Simulation summary

formula & symmetry & case & functional & result \\
\hline
C10H4Br2N4S4 & P21/c & - & DD-RSH-CAM & theoretical lowest direct bandgap 2.826 eV \\
Mg6O8Ti & Fm-3m & uniaxial strain ∥ [001]: +1% & DFT (PBEsol) & theoretical E_gap 3.6 eV \\
C2H6Cd & P2_1/c & - & HSE06+D3 & theoretical lowest direct bandgap 5.054 eV \\
Al3Ta2Ti2 & R-3m & - & hybrid DFT (HSE06) & theoretical E_gap 0.0 eV \\